Calculated properties

## Ga2CdSiO6 in P-3m1, trigonal, neutral Cd vacancy defect, calculated in a cell of 40 atoms
HSE06 results
theoretical maximum bandgap in the neighbourhood of the Fermi energy: 1.021 eV
theoretical energy gap between occupied and unoccupied states: 0.000 eV
total spin magnetic moment of the cell: 2 μ_B
maximum site-projected spin moment: 0.248 μ_B

## NiMg in P6_3/mmc, hexagonal, (10-10) facet, 4.3 Å thick film
HSE06 results
remark: doubtful: it includes the strain energy of another functional's geometry
γ_surf: 1.4 J m⁻²